| Compound | System | Method | Remark | Height of Ru above the clean surface's top atoms [Å] | Displacement of Ru from the lattice site [Å] | Distance from Ru to the nearest Si [Å] | Distance from Ru to the nearest Ti [Å] | Bader charge of Ru [e] | Largest displacement of a host atom [Å] |
|---|---|---|---|---|---|---|---|---|---|
| substitutional Ru on the Si site 0.5 Å below the Si/Ti-terminated C54-TiSi₂(131) surface | axes a < b < c, Ru relaxes off the site | rev-vdW-DF2 | a host atom moved far off its site | -0.93 | 1.06 | 2.33 | 2.47 | -1.44 | 1.49 |